DFT results

HISS gives Cr4Mg2CAs in P-3m1 a calculated E_gap of 0.00 eV.
GGA-PBEsol predicts that Mn2Fe3Sn3 in Pmmm has a N(E) within ~0.2 eV of EF of 0.885 states/eV per atom, a spin polarization near the Fermi level of -19.64 % and a max. atomic spin moment ms of 2.712 Bohr magnetons.
GGA-PBEsol predicts that Ba2CuB2O6 in R-3m has a total magnetic moment per atom of 0.09 μB/atom.
HSE06 gives Al5InP2As4 in P3m1 (+1% [1-100] uniaxial strain) a calculated direct band gap of 1.979 eV, a directionally averaged hole effective mass (harmonic mean) of 0.319 m_e, an energy relative to the unstrained structure of 0.822 meV/atom and a uniaxial stress (tension positive) of 1.133 GPa.
r²SCAN gives CrCo in Pnma (at 10 GPa) an a-axis lattice constant of 4.246 Å, a b-axis length of 3.915 Å, a unit cell dimension c of 4.910 Å, a density of 9.028 g/cm3, a mean NN distance of 2.390 Å and a shortest Cr nearest-neighbour distance of 2.390 Å.
SevenNet-0 (machine-learned potential) predicts that In4GaPSb4 in Imm2 has a lowest zone-centre optic mode frequency (negative when imaginary) of 31.29 cm^-1.
r²SCAN predicts that BaBiF6 in R-3m (at 2 GPa) has a N(E) within ~0.2 eV of EF of 0.434 states/eV per atom.
HSE06 gives Pd3CoPtNi7 in Pmm2 (on the lattice of Fe3CoPtNi7) a calculated E_gap of 0.00 eV.
LDA (VWN) predicts that 1T-NbS2 (remark: doubtful: it includes the strain energy of another functional's geometry) has an energy per atom referenced to the R3m structure of 30.72 meV/atom.
r²SCAN predicts that Ba3Tl2P4 in C2/c has a formation energy of -0.79 eV atom⁻¹.
WC gives BaSrCdLaTe4 in P2/m (remark: doubtful: the average over energy may be far from the value at the Fermi level itself, and can even change the other way) a N(E) within ~0.4 eV of EF of 0.431 states/eV per atom.
r²SCAN+D3(BJ) predicts that Mo2Se3Te in Cm has a N(E) within ~0.4 eV of EF of 0.247 states/eV per atom and a relative energy vs. Pm ordering of 29.65 meV/atom.
r²SCAN gives HfMoZr4N6 in Pm (+1.2% [001] uniaxial strain) a maximum first-shell bond length around zirconium of 2.367 Å and an average transverse strain of -0.375 %.
LDA predicts that CoNi2Al3 in P4/mmm (same cell size and shape as CoNi2Ga3) has a N(E) within ~0.2 eV of EF of 0.460 states/eV per atom.
GGA-PBEsol predicts that CoNi2Al8 in P-1 (remark: doubtful: it relaxed to a cell whose proportions differ from the given one's by over 8%) has a N(E) within ~0.4 eV of EF of 0.366 states/eV per atom, a Hill shear modulus of 55.95 GPa, a Hill Young's modulus EH of 142.7 GPa, a Poisson's ratio (Voigt–Reuss–Hill average) of 0.275, a longitudinal sound velocity vl (polycrystalline) of 6.705 km/s and a transverse sound velocity vt of the polycrystalline aggregate of 3.734 km/s.
PET-OMat-S (machine-learned potential) gives U2CoPtGe in Pmc2_1 a Hill shear modulus of 37.70 GPa, a Hill Young's modulus EH of 104.0 GPa, a Poisson's ratio (Voigt–Reuss–Hill average) of 0.379, a longitudinal sound velocity vl (polycrystalline) of 3.634 km/s, a transverse sound velocity vt of the polycrystalline aggregate of 1.605 km/s and a Debye temperature ΘD from the average sound velocity of 205.0 K.
PET-OMat-S (machine-learned potential) gives Ir2Ge3 in C2/c a bulk modulus B of 126 GPa.
GGA-PBEsol gives In2MnSn2S6 in C2/m a formation energy of -0.48 eV atom⁻¹.
HSE06 predicts that In6P4AsSb in P3m1 has a calculated direct band gap of 0.554 eV.
N12 gives PdTeO3 in P2_1/m (+1% isotropic strain within the (001) plane) a median optical excitation energy of 4.546 eV.
PET-MAD-S 1.6 (machine-learned potential) gives Ag2HgSiSe3Te in Cm a formation energy of -0.27 eV atom⁻¹.
r²SCAN predicts that Cd2Al3GaS8 in C2 has a calculated direct band gap of 3.280 eV.
rMS-RPBEl gives TaMnRhPt in Pmmm (two-up, one-down spin sequence) (remark: doubtful) an energy difference ΔE with respect to the FM-initialised solution of 90.70 meV per Mn atom.
BEEF-vdW predicts that Al6NP4As in P3m1 has a lowest zone-centre optic mode frequency (negative when imaginary) of 56.86 cm^-1.
GGA-PBEsol gives SiSeO in P3_1 a directionally averaged hole effective mass (harmonic mean) of 0.906 m_e, a Hill shear modulus of 26.12 GPa, a Hill Young's modulus EH of 64.82 GPa, an elastic constant C11 of 66.00 GPa and an elastic constant C12 of 23.75 GPa.
r²SCAN gives CrPd5Te in P4/mmm an average volume per atom of 16.9 Å^3/atom.
HSE06 predicts that Ti2CrCN2 in Fmm2 has an average volume per atom of 9.4 Å^3/atom.
r²SCAN+rVV10 gives PtS2 in P6_3mc an elastic constant C33 of 33.76 GPa, an elastic constant C44 of 15.09 GPa and a Poisson's ratio (Voigt–Reuss–Hill average) of 0.251.
PET-OMat-S (machine-learned potential) predicts that TaFe6Cd in P4/mmm has a formation energy of 0.16 eV atom⁻¹.
r²SCAN predicts that L12 Fe3Ga (+0.75% [111] uniaxial strain) has a N(E) within ~0.2 eV of EF of 0.404 states/eV per atom, a Fermi-surface average of vF of 3.584 10⁵ m/s, a spin polarization near the Fermi level of -39.11 %, a max. atomic spin moment ms of 2.581 Bohr magnetons, an energy relative to the unstrained structure of 0.318 meV/atom and a uniaxial stress (tension positive) of 2.209 GPa. Experimentally, unstrained Fe3Ga (Fm-3m) has an ordered moment of 2.18 μB (for Fe, 298 K, site D).
PBEsol+DMFT gives Sc4MoIr3 in I4/mmm a largest paramagnetic-state d-shell local moment at long times of 0.717 Bohr magnetons, a largest equal-time local magnetic moment of any d shell of 1.854 Bohr magnetons and a mass enhancement m*/m of 1.280.
vdW-DF-C09 predicts that H2MnO2 in C2/m (-1% isotropic strain within the (001) plane) has a total magnetic moment per atom of 0.00 μB/atom.